First-principles data

Calculations on CdBr2 on WTeS with r2SCAN+rVV10 yield a binding energy of 13.0 meV/Å², a spacing of 3.40 Å and an interface dipole of -0.0544 eV.

Calculations on Rh(111) on ZrO2(111) (baddeleyite structure) with r2SCAN+rVV10 (remark: this method failed a lab check: a work of adhesion's change between two substrates) yield a work of separation of 1.47 J/m², a work of adhesion (at most twice the metal's surface energy) of 1.47 J/m² and a contact angle of 117 degrees.

With r2SCAN+rVV10, we obtain for Sc5GeTe5 (C2/m) a formation energy of -1.35 eV/atom.

With r2SCAN+rVV10, we obtain for Al(100)/ScAs(100) a work of separation of 1.16 J/m², a shortest distance across of 2.54 Å and a contact potential of -0.0736 eV.

Calculations on MoP(0001)/BiGaO3(001), fit 2 with r2SCAN+rVV10 (remark: this method failed a lab check: work of separation) yield a work of separation of 2.11 J/m².

Calculations on Nd(0001)/SrMg2Bi2(0001) with r2SCAN+rVV10 (remark: this method failed a lab check: work of separation) yield a work of separation of 1.41 J/m².

Calculations on TiRu(110)/RbDyO2(10-14), fit 2 with r2SCAN+rVV10 (remark: this method failed a lab check: work of separation) yield a work of separation of 1.21 J/m².

With r2SCAN+rVV10 with HSE06 band edges, we obtain for Immm Rb2PtS2(013) on Fd-3m Si(110) a valence offset (film less substrate) of -1.08 eV and a conduction offset (film less substrate) of 0.213 eV.

With r2SCAN+rVV10, we obtain for Ta5B6(010)/VIr3(110) a shortest distance across of 1.91 Å.

Calculations on PtSi(101)/Ge2Sb2Te5(0001) with r2SCAN+rVV10 (remark: this method failed a lab check: work of separation) yield a work of separation of 0.832 J/m².

With r2SCAN+rVV10, we obtain for F-43m ZnS(110) on F-43m LiZnN(110) a work of separation of 0.850 J/m², a shortest distance across of 1.97 Å and an interface dipole of 0.508 eV.

Calculations on hexagonal ZnS(0001)B [4H polytype]/cubic C(111), fit 2 with r2SCAN+rVV10 yield a shortest distance across of 1.84 Å.

Calculations on the WSi2N4/ZrS2 vdW heterojunction with r2SCAN+rVV10 with HSE06 band edges (remark: unreliable, as it has next to no gap) yield an electron barrier from the lower sheet into the upper of 2.09 eV.

Calculations on the Ag host with Sn solute at T = 600 K with r2SCAN meta-GGA yield a free energy of segregation to grain boundaries of -0.141 eV, a segregation energy at the deepest site of -0.277 eV and a volume added per dissolved atom of 5.85 Å³.

With r2SCAN meta-GGA, we obtain for Ti8W7(201) surface (P42/mnm) a surface energy of 2.65 J/m2.

Calculations on Mo2NiP (C2/m) with r2SCAN meta-GGA yield a bulk modulus of 264 GPa.

With r2SCAN+rVV10 with HSE06 band edges, we obtain for the La2SiO5(010)/rhombohedral MoS2(0001) interface a valence offset (film less substrate) of -1.33 eV and a conduction offset (film less substrate) of 3.50 eV.

With r2SCAN+rVV10 with HSE06 band edges, we obtain for the Cr2O3(0001)/InP(111)B interface a valence offset (film less substrate) of -1.58 eV and a conduction offset (film less substrate) of 1.59 eV.

Calculations on BaMg2As2(0001)/PrBr3(10-10) with r2SCAN+rVV10 yield a work of separation of 0.299 J/m², a shortest distance across of 2.80 Å and an interface dipole of -0.362 eV.

With r2SCAN+rVV10, we obtain for GaF3(01-12)/MgV2O6(001) a work of separation of 0.684 J/m², a shortest distance across of 1.92 Å and an interface dipole of 1.86 eV.

Calculations on a WC(10-10)/Ba3In2O6(001) Schottky contact with r2SCAN+rVV10 with HSE06 band edges (remark: this method failed a lab check: a barrier's change between two metals on one substrate) yield an electron barrier of 0.179 eV and a hole barrier of 1.94 eV.

Calculations on P-4m2 AlInAs2(100) [zincblende (110)] on P-4m2 InGaAs2(100) [zincblende (110)] with r2SCAN+rVV10 with HSE06 band edges yield a valence offset (film less substrate) of -0.298 eV and a conduction offset (film less substrate) of 0.541 eV.

With r2SCAN+rVV10, we obtain for SrNb2O6(010)/SrTiO3(110) a work of separation of 2.08 J/m², a shortest distance across of 2.01 Å and an interface dipole of -0.167 eV.

With r2SCAN+rVV10, we obtain for SrZn2As2(10-11)/CuGaS2(103) a work of separation of 0.684 J/m², a shortest distance across of 2.39 Å and an interface dipole of -1.25 eV.